Computed values

Crystal  Case  Method  Remark  Pt 4f7/2 core-level binding energy (CLBE, Fermi-level reference, aligned to one measured peak) [eV]  Binding energy offset of the platinum 4f7/2 photoemission peak from the substrate's own peak [eV]
Pt(111) (clean surface)  surface Pt atom (bonded to 9 Pt, and to Al of the adsorbate; 0.1 Å above the adsorbate-free surface's top heavy atom; one of 2 alike) beside the adsorbed product of the step AlCl3 → AlCl2* + Cl*, coverage 0.94 × 10¹⁴ cm⁻²  RPBE ΔSCF on r2SCAN+rVV10 geometries  its lab check passed, but had no case like this; the program warned about the relaxation's electronic state; the product may have lower forms  71.11  0.05